{"compound": "InSiTe", "space_group": "No. 166", "system": "silicon monovacancy (V_Si)", "method": "DFT-HSE06", "remark": "further charges may be stable", "E(-/2-) - E_VBM [eV]": 0.33, "E_CBM - E(-/2-) [eV]": 0.58}
{"compound": "C-type Y2O3", "system": "germanium–silicon defect pair (Ge_Y–Si_Y)", "method": "DFT-HSE06", "total magnetisation (charge state +3) [μB]": 1, "total magnetisation (charge state +2) [μB]": 0, "total magnetisation (charge state 0) [μB]": 0, "total magnetisation (charge state -2) [μB]": 0}
{"compound": "wurtzite ZnTe", "system": "antisite zinc on the tellurium sublattice (Zn_Te)", "method": "r2SCAN+rVV10 with HSE06 band edges", "zero-phonon line for hole capture in charge state -1 [eV]": 1.26, "reorganization energy for hole capture by the q = -1 defect [eV]": 0.28, "avg. phonon energy (h⁺ capture at q = -1) [meV]": 18, "classical barrier ΔE_b for non-radiative hole capture in the -1 charge state [eV]": 0.84, "PL band maximum ħω_max for radiative capture of a VBM hole in charge state -1 [eV]": 0.97, "PL FWHM (300 K, hole capture, initial charge -1) [eV]": 0.29}
{"compound": "Cr6CN2", "space_group": "No. 162", "system": "dilute niobium replacing chromium (Nb_Cr)", "method": "DFT-r2SCAN", "remark": "with a chemical potential of 0.0 eV for the replaced atom", "heat of solution ΔH_sol from the pure element [eV]": -0.30}
{"compound": "C4H10CoKN2O7", "space_group": "No. 13", "method": "DFT-HSE06", "theoretical electronic band gap of a single layer [eV]": 5.22}
{"compound": "HoRh", "space_group": "Pm-3m", "system": "(100) surface, ending in half a plane of Ho over Rh", "method": "DFT-r2SCAN", "mean in-plane tensile surface stress [N/m]": 3.6}
{"compound": "Y3InO6", "space_group": "R-3", "system": "Mg on Y's site", "method": "r2SCAN with HSE06 band edges", "remark": "further charges may be stable", "emission bandwidth at 300 K for electron capture by a center of charge 0 [eV]": 0.63}
{"compound": "Zn3Mo2O9", "space_group": "No. 11", "system": "hydrogen in an interstitial position (H_i)", "method": "DD-RSH-CAM", "remark": "further charges may be stable", "E(+/0) - E_VBM [eV]": 4.38, "E_CBM - E(+/0) [eV]": 2.15, "E(0/-) - E_VBM [eV]": 6.06, "E_CBM - E(0/-) [eV]": 0.47}
{"compound": "BaPdSi3", "space_group": "I4mm", "system": "(001) surface, ending in half a plane of Ba over Si", "method": "DFT-r2SCAN", "work function Φ [eV]": 1.98}
{"compound": "GdRu2SiC", "space_group": "No. 63", "system": "Ni as a dilute alloying solute", "method": "DFT-r2SCAN", "remark": "it replaces Ru", "solution energy at the solubility limit [eV]": 0.02, "volume change ΔV [Å³ per solute atom]": -3.6}
{"compound": "Li4P2O8·4H2O", "space_group": "P21/c", "system": "(001) surface, ending in H (out of OH) over O (out of OH), O, H, H, H, O, PO, LiO, O, 2 Li, O, LiO, PO, O, H, H, H, O, OH, OH and O, from the bulk band edges", "method": "DFT-HSE06", "EA [eV]": 1.21}
{"compound": "Sr3P4", "space_group": "No. 43", "system": "germanium replacing phosphorus (Ge_P), site 16b at 0.08 0.5 1.0", "method": "DD-RSH-CAM", "E(+/0) - E_VBM [eV]": 0.39, "E_CBM - E(+/0) [eV]": 1.21, "E(0/-) - E_VBM [eV]": 0.84, "E_CBM - E(0/-) [eV]": 0.76}
{"compound": "LaMgZn2", "space_group": "No. 225", "system": "(111)-oriented surface, top layer Mg, then Zn and, on the other side, top layer Zn, then La", "method": "DFT-r2SCAN", "surface energy γ̄ (mean of top and bottom surfaces) [J m⁻²]": 1.09, "tensile surface stress averaged over both faces and all in-plane directions [N/m]": 0.5}
{"compound": "cubic perovskite CsCaF3", "space_group": "Pm-3m", "system": "Cs vacancy", "method": "r2SCAN with HSE06 band edges", "remark": "further charges may be stable", "unpaired electron number in the q = 0 state": 1, "unpaired electron number in the q = -1 state": 0.00}
{"compound": "B1 MgO", "system": "sodium–hydrogen defect pair (Na_Mg–H_i)", "method": "DFT-HSE06", "E(0/2-) - E_VBM [eV]": 5.40, "E_CBM - E(0/2-) [eV]": 1.14}
{"compound": "UCu4Al8", "space_group": "No. 139", "system": "(110)-oriented surface, top layer 2 Cu, then 2 Al and, on the other side, top layer 2 Al, then 2 Al and UCu2", "method": "DFT-r2SCAN", "surface energy γ̄ (mean of top and bottom surfaces) [J m⁻²]": 1.51, "tensile surface stress averaged over both faces and all in-plane directions [N/m]": 1.0}
{"compound": "ordered InAs0.5P0.5", "space_group": "No. 115", "system": "neutral indium monovacancy (V_In), In-rich", "method": "r2SCAN+rVV10", "E_f (unrelaxed) [eV]": 4.72}
{"compound": "NbV3O10", "space_group": "No. 115", "system": "(102)-oriented surface, top layer O, then O (out of VO3), half a plane of O, NbO2 (out of NbO3), V (out of VO) and O, from the bulk band edges", "method": "DFT-HSE06", "EA [eV]": 6.56}
{"compound": "Mg2PN3", "space_group": "Cmc21", "system": "interstitial Mg, in the growth that favours it most", "method": "r2SCAN with HSE06 band edges", "formation energy for E_F in the middle of the band gap [eV]": 5.05}
{"compound": "La3Nb2N6", "space_group": "No. 139", "system": "(001)-oriented surface, top layer N, then La", "method": "DFT-r2SCAN", "γ_surf [J m⁻²]": 1.08}
{"compound": "AlP0.492As0.508", "space_group": "F-43m", "system": "random alloy", "method": "DFT-HSE06", "bandgap calculated with spin–orbit coupling (SOC) [eV]": 2.07, "theoretical minimum direct band gap over the sampled k-points [eV]": 3.45, "theoretical band-gap bowing [eV]": 0.23}
{"compound": "α-Mg2V2O7", "system": "aluminum replacing magnesium (Al_Mg), site 4e at 0.15 0.12 0.46", "method": "r2SCAN with HSE06 band edges", "remark": "further charges may be stable", "unpaired electron number in the q = +1 state": 0.00, "unpaired electron number in the q = 0 state": 1}
{"compound": "Na14Mn2O9", "space_group": "No. 147", "system": "(10-10)-oriented surface, top layer Na, then NaO, from the bulk band edges", "method": "r2SCAN+U", "valence band maximum below the vacuum level [eV]": 2.81}
{"compound": "PbSnTe2", "space_group": "No. 160", "system": "neutral lead monovacancy (V_Pb), Pb-rich", "method": "r2SCAN+rVV10", "E_f (unrelaxed) [eV]": 1.03, "change in net magnetisation [μB]": 0.0}
{"compound": "4H-ZnS", "method": "r2SCAN with HSE06 band edges", "p-type doping limit above the VBM [eV]": -0.36, "n-type doping limit below the CBM [eV]": 0.17}
{"compound": "HfSnO4", "space_group": "Cmmm", "system": "Sn vacancy, in the growth that favours it most", "method": "r2SCAN with HSE06 band edges", "formation energy (charge +4, Fermi level at VBM) [eV]": 5.69, "formation energy (charge +3, Fermi level at VBM) [eV]": 6.03, "formation energy (charge +1, Fermi level at VBM) [eV]": 6.91, "formation energy (charge 0, Fermi level at VBM) [eV]": 8.23, "formation energy (charge -1, Fermi level at VBM) [eV]": 9.91, "formation energy (charge -2, Fermi level at VBM) [eV]": 11.95}
{"compound": "C2H8NNaO6P2", "space_group": "P-1", "system": "Cl on O's site, site 2i at 0.24 0.47 0.63, in equilibrium with the phases into which the crystal would decompose", "method": "r2SCAN+rVV10 with HSE06 band edges", "formation energy for E_F in the middle of the band gap [eV]": 1.84}
{"compound": "rhombohedral YOF", "system": "yttrium monovacancy (V_Y), in the growth that favours it most", "method": "r2SCAN with HSE06 band edges", "formation energy for E_F in the middle of the band gap [eV]": 2.01}
{"compound": "zinc-blende InP", "space_group": "F-43m", "system": "O on P's site next to Si on In's site", "method": "DFT-HSE06", "total magnetisation (charge state +2) [μB]": 0, "total magnetisation (charge state 0) [μB]": 0}
{"compound": "Ag2In2TeSe3", "space_group": "No. 5", "system": "cobalt replacing indium (Co_In)", "method": "r2SCAN+rVV10 with HSE06 band edges", "E(0/-) - E_VBM [eV]": 0.41, "E_CBM - E(0/-) [eV]": 0.52}
{"compound": "BaCaMgSbP", "space_group": "No. 36", "system": "oxygen replacing antimony (O_Sb), in the growth that favours it most", "method": "r2SCAN+rVV10 with HSE06 band edges", "formation energy for E_F in the middle of the band gap [eV]": 2.26}
{"compound": "Cu2CdSiSe4", "space_group": "No. 31", "system": "silicon monovacancy (V_Si)", "method": "DFT-HSE06", "E(2+/+) - E_VBM [eV]": 0.38, "E_CBM - E(2+/+) [eV]": 1.19, "E(+/-) - E_VBM [eV]": 0.59, "E_CBM - E(+/-) [eV]": 0.98}